Simulation summary

Formula & Case & Functional & Remark & Effective barrier for the overall process, ZPE not included [eV] \\
\hline
Cl diffusion into the Al-terminated RuAl(100) surface & Cl coverage 1.4 atoms/nm², from the most stable surface site to the most stable subsurface site up to 2.15 Å deep & RPBE on rescaled rev-vdW-DF2 geometries & not checked against measurements; a lower route may have been missed; the saddle leads to a state with a displaced host atom & 7.75 \\
outward C diffusion at stepped Ir(211) & 1.4 C/nm², most stable site at 2.15–4.3 Å depth → most stable site at depth ≤ 2.15 Å & r2SCAN+rVV10 on rescaled rev-vdW-DF2 geometries & - & 1.48 \\